monoclinic MgPb<sub>4</sub>S<sub>2</sub>SeTe<sub>2</sub> (C2/m, #12); LC-ωPBE+SOC; volume 28.3 Å³/atom
InGa2Al3Sb6 (P3m1); r²SCAN+D3(BJ)+SOC; calculated band gap 0.23 eV
monoclinic Cu<sub>3</sub>GaO<sub>6</sub>Y<sub>2</sub> (C2/m, #12); MACE-MPA-0 (machine-learned potential) (remark: doubtful: the cell and its end members may not have kept one structure); energy of mixing from YCuO2 and GaCuO2 in the R-3m structure 61.88 meV/atom
β-elemental tin, +0.5% uniaxial strain along [001]; r²SCAN; mean transverse strain -0.139 %
tetragonal LaOs<sub>2</sub>Si<sub>2</sub> (I4/mmm, #139); WC; volume 17.6 Å³/atom
hexagonal IrRu<sub>2</sub> (P-6m2, #187); optB88-vdW; density of states within about 0.2 eV of the Fermi level 0.866 states/eV per atom
trigonal CuLuMgP<sub>2</sub> (P3m1, #156); PET-MAD-S 1.6 (machine-learned potential); bulk modulus 70 GPa
monoclinic AgAuCa<sub>2</sub>O<sub>4</sub> (C2/m, #12); PBEsol; transverse speed of sound in a polycrystal 2.459 km/s; elastic Debye temperature 344.4 K
Ba3Mg4O7 (Immm); PBEsol; lowest optical phonon at the zone centre (negative if imaginary) -279.4 cm⁻¹
Ruddlesden-Popper Cd<sub>2</sub>Cl<sub>7</sub>Rb<sub>3</sub>; HSE06; lowest optical phonon at the zone centre (negative if imaginary) 27.30 cm⁻¹
orthorhombic O<sub>3</sub>PdSr (Cmcm, #63); LDA; hole mass (harmonic mean over directions) 1.978 m_e
CsNaGe2F6 (Pm); r²SCAN; electron effective mass 1.00 m_e
orthorhombic ordered YPdCd<sub>0.5</sub>Hg<sub>0.5</sub>Ge<sub>2</sub> (C222, #21); PBEsol; volume 19.1 Å³/atom
tetragonal Pd<sub>2</sub>TaZn (P4/mmm, #123); WC; density of states within about 0.2 eV of the Fermi level 0.485 states/eV per atom
Rh3ZnGa2 (P4/mmm); r²SCAN; lowest optical phonon at the zone centre (negative if imaginary) 92.59 cm⁻¹
rhombohedral ordered Ga<sub>0.875</sub>Al<sub>0.125</sub>As<sub>0.875</sub>Sb<sub>0.125</sub> (R3m, #160); PBEsol; volume 23.4 Å³/atom
Zr3Ga (P63/mmc); HSE06; density of states within about 0.2 eV of the Fermi level 0.500 states/eV per atom
orthorhombic ordered Ga<sub>0.5</sub>Al<sub>0.5</sub>As<sub>0.75</sub>Sb<sub>0.25</sub> (Cmm2, #35), +2% uniaxial strain along [010]; HSE06 (remark: without LO-TO splitting); highest zone-center phonon 360 cm-1
RhCuGa2 (I-4m2), on the lattice of CoCuGa2; HSE06; density of states within about 0.2 eV of the Fermi level 0.179 states/eV per atom; mean Fermi velocity 10.21 10⁵ m/s
tetragonal Co<sub>4</sub>FeGe<sub>3</sub> (P4/mmm, #123); PBEsol; lowest optical phonon at the zone centre (negative if imaginary) 67.50 cm⁻¹
trigonal ClO<sub>6</sub>PtRb (P312, #149); PBEsol (remark: without LO-TO splitting); highest zone-center phonon 727 cm-1
monoclinic ordered In<sub>0.25</sub>Al<sub>0.75</sub>Bi (Cm, #8); r²SCAN+D4; volume 33.6 Å³/atom
tetragonal ordered CuIn<sub>0.5</sub>Ga<sub>0.5</sub>Se<sub>2</sub> (I-42m, #121), on the lattice of Cu2InGaS4; r²SCANh; calculated smallest direct gap 1.294 eV
L12 Co<sub>3</sub>Pt; rSCAN; volume 12.1 Å³/atom
tetragonal AgCl<sub>7</sub>Cs<sub>2</sub> (I4/mmm, #139), +1.6% uniaxial strain along [001]; r²SCAN; lattice constant a 7.687 Å; lattice constant c 10.71 Å; density 3.263 g/cm³; mean distance to the nearest neighbour 2.619 Å; shortest distance from Cl to its first shell of neighbours 2.298 Å; longest distance from Cl to its first shell of neighbours 2.324 Å
Al4AsSb3 (Pmm2); OFR2; electron effective mass 0.20 m_e
tetragonal Au<sub>2</sub>CdS<sub>4</sub>Sn (I-42m, #121); PET-OMAD-S (machine-learned potential); formation energy -0.21 eV/atom
tetragonal Au<sub>3</sub>BaSi (I4mm, #107); r²SCAN+SOC; volume 22.4 Å³/atom
trigonal As<sub>2</sub>In<sub>6</sub>N<sub>3</sub>P (P31m, #157), at 8 GPa; PBEsol; lowest optical phonon at the zone centre (negative if imaginary) 34.53 cm⁻¹
monoclinic ordered Cd<sub>0.25</sub>Zn<sub>0.75</sub>WSe<sub>4</sub> (P2, #3); PBEsol (remark: without LO-TO splitting); highest zone-center phonon 269 cm-1
monoclinic AsBi<sub>2</sub>SSe (C2/m, #12); PBEsol+SOC (remark: doubtful: it includes the strain energy of another functional's geometry); energy of mixing from Bi2AsS2 and Bi2AsSe2 in the C2/m structure 0.208 meV/atom
gallium(III) antimonide, at 4.5 GPa; LDA; volume 25.8 Å³/atom